Calculated properties

1. KAgGe2H6 (Pm): r2SCAN meta-GGA directional harmonic mean hole mass ⟨1/mh*⟩⁻¹ 0.721 mₑ, GH 3.98 GPa, E_VRH 10.41 GPa, polycrystalline Poisson's ratio ν (Hill average) 0.310, polycrystalline longitudinal sound velocity 2.265 km/s
2. lead nickel oxide (Pb3Ni2O5) (Cmmm): DFT (PBEsol) cell volume per atom 14.2 Å³ per atom
3. InAl2N2Sb (Cm): r2SCAN meta-GGA average N-site bond length (4 nearest neighbors) 2.088 angstrom
4. GeSeO (P31): DFT (PBEsol) Debye temperature from elastic constants 250.6 K